HSE06 at r2SCAN's lattice predicts that hafnium on the silicon site complexed with a native oxygen interstitial in alpha-quartz SiO2 [P3221, No. 154] (charge state -2, C1 symmetry) has a bond length O-Si (at the defect) of 1.683 Å.
B2GP-PLYP-D3(BJ)//ωB97X-D3(BJ) predicts that the gas-phase dissociative electron attachment e⁻ + ZnPh → Zn + Ph⁻ (remark: not checked against measurements) has a thermochemical threshold energy at 0 K of 0.06 eV.
r2SCAN gives an O atom (bonded to 4 In; 3.52 Å from the defect) at an O vacancy (charge 0; the missing O was bonded to 4 In; nearest metals In at 1.9 Å, In at 2.1 Å, In at 2.3 Å, In at 2.3 Å and In at 3.4 Å) in amorphous InGaZnO_x (In/Ga/Zn molar ratio 10/1/1) (remark: such values missed their lab check; a learned potential made the glass; the sign means little, as η is near 1) a quadrupole coupling C_Q of ¹⁷O of 1.76 MHz and a field-gradient asymmetry η of 0.97.
r2SCAN gives an O atom (bonded to 2 Ga and 1 Zn; 3.77 Å from the defect) at interstitial H (charge -1; as a hydroxyl; nearest metals Zn at 2.4 Å, Zn at 2.4 Å, Zn at 2.6 Å, Ga at 2.7 Å and Ga at 2.8 Å) in amorphous InGaZnO_x (In/Ga/Zn molar ratio 1/3/6) (remark: such values missed their lab check; a learned potential made the glass; metals trap two of the electrons, and in HSE06 such forms are almost never as stable as charge +1; includes a lasting rearrangement of the glass) a quadrupole coupling C_Q of ¹⁷O of 4.34 MHz and a field-gradient asymmetry η of 0.41.
optB88-vdW//r2SCAN+rVV10 gives the reaction [C4H9S]* + MoOF4 → F* + [C4H9S]MoOF3* at a full inhibitor layer of butanethiol (bound by BuSH → C4H9S* + ½ H2; 5.6 per nm²), less one molecule per cell, on clean TiN(100) (A = 1.78 nm² per cell) (remark: not checked against measurements; from a constrained structure, not a true saddle; the reference layer relaxed to a lower form; the top may be a constrained point on the way into the layer) a transition-state energy (relative to the separated reactants) of -0.41 eV.
HSE06 (partly with r2SCAN force constants) + T-matrix and Boltzmann transport predicts that tin on the gallium site in ZB GaAs (charge +1, defect conc. 1E20 cm-3, w/o free-carrier scattering) (remark: the same calculation in r2SCAN missed its lab check on dopants that give free carriers; the defect's scattering is probably a little low) has a lattice thermal conductivity at 200 K of 55.4 W/(m K), a lattice thermal conductivity at 400 K of 28.0 W/(m K) and a lattice thermal conductivity at 600 K of 18.4 W/(m K).
ωB97M-V//r2SCAN+rVV10 gives the reaction Al* + WF6(g) → [1 W in Al's place, with 3 F adsorbed]* + AlF3(g) at a top Al atom (originally bonded to 3 O) on adsorbate-free α-Al2O3(0001) (surface area of 1.37 nm² per cell) (remark: not checked against measurements; the new atom lies far from the old one's site) a reaction energy of the conversion of -3.88 eV.
LAK ΔSCF on r2SCAN geometries predicts that an In atom (with a share of the trapped electrons; neighbours O at 2.11 and 2.18 Å; nearest metal In at 2.83 Å; 1.76 Å from the defect) at an O vacancy holding one H (charge -1; as H on metal; the missing O was bonded to 2 In and 1 Ga; nearest metals In at 1.8 Å, In at 2.1 Å, Ga at 2.1 Å, In at 3.7 Å and Ga at 3.7 Å) in amorphous In-Ga-O with In:Ga = 1:1 (remark: not checked against measurements; a learned potential made the glass; metals trap two of the electrons, and in HSE06 such forms are almost never as stable as charge +1; without the cell's charged background, about 0.2 eV higher per unit of positive charge) has a core-level In 3d binding-energy shift (relative to its element's mean in the defect-free film) of -0.31 eV.
r2SCAN+rVV10 gives a RuAl(001)/KNbO3(001)/RuAl(001) capacitor (P4mm film, Ru-terminated electrodes) under short-circuit boundary conditions (NbO2-terminated film of 17 cation planes, RuAl electrodes (CsCl structure) coherently strained to the film, sharp interfaces, monodomain) (remark: the same calculation in HSE06 missed its lab check; the electrode is strained by up to 5.8%; sensitive to the k-mesh; carriers spilled into the film in r2SCAN+rVV10, so barriers and fields reflect a pinned band edge, not the interface) an electron barrier (interface that the polarization points away from) of 0.50 eV, an electron barrier (interface that the polarization points toward) of -0.39 eV, a hole barrier (interface that the polarization points away from) of 1.48 eV and a hole barrier (interface that the polarization points toward) of 2.36 eV.
PBE0-D3(BJ)//ωB97X-D3(BJ) predicts that gaseous Mo(OAc)3 (name: tris(acetato)molybdenum) (remark: not checked against measurements) has a vertical ionization energy of 7.99 eV, an adiabatic ionization energy of 7.12 eV, an adiabatic electron affinity of 0.73 eV and an anion vertical detachment energy of 2.92 eV.
rev-vdW-DF2 gives the band of the Si-H stretch of SiH2 bonded to Cl and Si (2 modes per cell) at the reacting site before the step SiH2Cl* → SiH* + HCl(g) (at two bonded surface atoms (Si-SiH2Cl and Si-H)) on otherwise H-passivated (110) surface of Si (in-plane cell area of 1.3 nm²) a mean length of the stretching bonds of 1.493 Å.
HSE06-D3//r2SCAN+rVV10 gives HfCp(NMe2)3 adsorbed on bare anatase TiO2(101) (non-dissociative adsorption, θ = 0.52 nm⁻²) (remark: not checked against measurements; the gap nearly closes, so it's sensitive to the cell and method) an adsorption energy (negative if bound) of -1.78 eV.
r2SCAN+rVV10 predicts that HfO2 (polar orthorhombic, No. 29) doped with Y and Ta on 6.25% and 6.25% of the cation sites respectively (cell and ions relaxed to zero stress, single Hf28Y2Ta2O64 SQS cell, single-domain state, 1 along the long axis, 3 along P measured from the fluorite phase) (remark: not checked against measurements) has a piezoelectric constant d33 of -2.2 pm/V, a piezoelectric constant d31 of -2.8 pm/V, a piezoelectric constant d32 of -1.8 pm/V, a piezoelectric constant d15 of -2.3 pm/V, a piezoelectric constant d24 of 7.0 pm/V and a piezoelectric constant d33,f of a clamped film (along c) of -3.65 pm/V.
LDA on r2SCAN+rVV10 geometries gives an unsupported 3-cation-layer Hf0.5Zr0.5O2 (111) slab cleaved from the monoclinic P21/c phase (alternating Hf/Zr layers, coverage of 4 H2O per 49 Å² surface cell on each side) (remark: not checked against measurements; sensitive to the arrangement of H) a magnitude of the difference between its faces' vacuum levels of 0.11 eV.
RPBE-D3(0) on r2SCAN+rVV10 geometries predicts that one H2 molecule on free-standing monolayer 1H-MoS2 with one S vacancy in the upper face (remark: r2SCAN+rVV10 missed its lab check on the few such cases measured; the molecule can also react with the sheet) has an adsorption energy (in its physisorption well on the upper side, negative if bound) of -0.086 eV.
rev-vdW-DF2 predicts that IrCl(CO)3 on Ir(111) has a zero-point energy change on adsorption of -0.01 eV, a net Bader charge on the adsorbate of -0.40 e, a work function change on adsorption (one adsorbate per 1.03 nm²) of 0.03 eV and a highest harmonic wavenumber of the adsorbate of 2023 cm-1.
PBEsol on r2SCAN+rVV10 geometries gives a short-circuited TiN(111)/Al0.67Sc0.33N(0001)/TiN(111) capacitor with a wurtzite film and Ti-terminated electrodes (8 cation planes thick, ordered alloy with zigzag chains of the rarer cation, rock-salt TiN strained to fit the film, abrupt single-domain model, with 1/3 N removed for each outermost cation at its top interface, polarized toward the top interface) (remark: not checked against measurements; the electrode is strained by up to 5.6%; includes any change in the interface's reconstruction) an energy change from the stoichiometric interface (relative to N2 at 0 K, uncorrected) of 3.03 eV per N removed.
ωB97M-V/SMD//B3LYP-D4 gives the aqueous etch step in which HF and H3O⁺ together break the Si-O bond of the Al-silicate cluster Si(OH)3-OAl(OH)2(H2O) (3 extra explicit H2O, [preassociated etchant] = 1 M, associative mechanism) (remark: this method missed its lab check; the metal has fewer neighbors than in many solids, so may react far more easily than its film; the metal may hold too few waters; forms with a further bridge, which can be much lower, were left out) a gas-phase electronic part of the Gibbs energy barrier at 25 °C of 36.0 kJ/mol, a continuum solvation part of the Gibbs energy barrier at 25 °C of 26.4 kJ/mol, a zero-point part of the Gibbs energy barrier at 25 °C of -4.1 kJ/mol, a thermal enthalpy part of the Gibbs energy barrier at 25 °C of -3.7 kJ/mol and an entropic (-TΔS) part of the Gibbs energy barrier at 25 °C of 7.0 kJ/mol.
r2SCAN gives an O atom (bonded to 1 Ga and 2 Zn; 3.02 Å from the defect) at interstitial H (charge -1; as H on metal; nearest metals Ga at 1.5 Å, Zn at 2.2 Å, Zn at 2.3 Å, Zn at 2.9 Å and Zn at 3.4 Å) in amorphous Ga-Zn-O with Ga:Zn = 1:2 (remark: such values missed their lab check; a learned potential made the glass; usually not the lowest form at this charge) a quadrupole coupling C_Q of ¹⁷O of -3.58 MHz and a field-gradient asymmetry η of 0.83.
ωB97M(2)//PBE0-D3(BJ) predicts that the gas-phase reaction AlHMe2 + H2O → AlHMe(OH) + CH4 (remark: not checked against measurements) has a reaction enthalpy at 298 K of -145.4 kJ/mol.
ωB97M-V//ωB97X-D3(BJ) predicts that the entrance-channel complex of the gas-phase Rh(CH2CHCH2)3 + AlH3 → RhH(CH2CHCH2)2 + AlH2(CH2CHCH2) exchange reaction (spin multiplicity 1) (remark: not checked against measurements) has an enthalpy at 298 K relative to the separated reactants of -66.5 kJ/mol.
RPBE//r2SCAN+rVV10 predicts that the reaction Zn (adatom) + In (top layer) → Zn (top layer) + In (adatom) (an adatom's exchange into the top layer) on clean InP(110) (1.47 nm² cell) (remark: not checked against measurements) has a reaction energy of -0.40 eV.
ωB97X-D3(BJ) predicts that gaseous GaF3(OMe2)⁻ (doublet, in loosely held pieces, anion of: (dimethyl ether)trifluorogallium) has a zero-point energy of 2.350 eV.
scalar-relativistic r2SCAN gives the isolated neutral Mg–Os diatomic system (best candidate found for the electronic ground state) an energy of the next electron configuration found above the lowest (1.4 Å apart) of 0.44 eV, an energy of the next electron configuration found above the lowest (1.5 Å apart) of 0.87 eV, an energy of the next electron configuration found above the lowest (1.6 Å apart) of 0.57 eV, an energy of the next electron configuration found above the lowest (1.8 Å apart) of 0.01 eV, an energy of the next electron configuration found above the lowest (2 Å apart) of 0.52 eV and an energy of the next electron configuration found above the lowest (2.2 Å apart) of 0.41 eV.
r2SCAN (VASP) predicts that Tl on In's site at the intrinsic stacking fault on (111) in InP [F-43m] (charge 0) has a relaxation volume (far from the fault) of 2.1 Å³.
r2SCAN-D4/SMD//B3LYP-D4 gives Ge–H bond scission by OH⁻(aq) in the GeH(GeH3)2-H cluster model of germanium (6 additional explicit water molecules, 1 M etchant, direct pathway without an adduct, not the lowest path found) (remark: this method missed its lab check; ωB97M-V's barriers for Ge and SiGe are far above those from measured etch rates) a Gibbs energy barrier at 25 °C (largest rise from the reactants or any minimum reached first) of 118.5 kJ/mol.
r2SCAN+rVV10 gives a Pca2_1 ZrO2 (011) slab in vacuum (8 cation layers) (polar axis along c, under -3% biaxial strain, 1 OH⁻ adsorbed on the positive surface and 1 H⁺ on the negative surface per 36 Å² cell) (remark: not checked against measurements; it may have no barrier to the lower form; only metastable) a spacing between cation layers 1 and 2 (counted from the polarization's positive face) of 1.477 Å, a spacing between cation layers 2 and 3 (counted from the polarization's positive face) of 2.011 Å, a spacing between cation layers 3 and 4 (counted from the polarization's positive face) of 1.800 Å, a spacing between cation layers 4 and 5 (counted from the polarization's positive face) of 1.904 Å, a spacing between cation layers 5 and 6 (counted from the polarization's positive face) of 1.835 Å and a spacing between cation layers 6 and 7 (counted from the polarization's positive face) of 2.102 Å.
r2SCAN + defect scattering theory gives off-center Ta on the Co site in CoSi2 [Fm-3m, No. 225] (remark: not checked against measurements) a residual resistivity in the dilute limit of 18.7 μΩ cm per at.%.
HSE06 ΔSCF on r2SCAN+rVV10 geometries gives a C atom (bonded to H and 2 C, and to In of the surface) of intact adsorbed MgCp2 on amorphous InGaZnO4 with 6.9 OH groups/nm² (surface coverage 0.86 nm⁻²) (remark: not checked against measurements; one small patch, and a learned potential made the glass; the surface is metastable, as it has a lower form; partly dissociated, with a bond stretched by over 18%; a bond of the surface opens) a core-level C 1s binding-energy shift (relative to C bonded to H, 2 C and Mg in gaseous MgCp2) of -0.93 eV.
PBEsol predicts that the band of the antisymmetric Ge-H stretch of GeH3 bonded to Si (one mode per cell) at the reacting site after the step GeH4(g) → GeH3* + H* (at the two atoms of one dimer (bare Si and bare Si)) on clean Si0.5Ge0.5(001)-2×1 (in-plane cell area of 2.5 nm²) (remark: not checked against measurements; the product may have lower forms) has an infrared intensity (per cell, field normal to the surface) of 2.2 km/mol.
TASK on r2SCAN geometries gives β-Ga2O3:Ge (C2/m, [Ge] = 9.5×10²⁰ cm⁻³, on 2.5% of Ga sites) (uncharged dopants in a regular array, each next to 4 oxygen atoms, r2SCAN lattice as before doping, mirror-only site symmetry, SOC ignored) (remark: not checked against measurements; another form is close in energy, and other methods may prefer it) a Fermi level above the conduction band edge of 0.957 eV.
rev-vdW-DF2//r2SCAN+rVV10 predicts that the reaction SiMe3(NHSiMe3) → SiMe3* + NHSiMe3* (SiMe3(NHSiMe3) = hexamethyldisilazane) on bare Cu(111) surface (A = 0.88 nm² per cell) (remark: not checked against measurements) has a reaction energy (from the separated reactants to the adsorbed products) of -0.17 eV.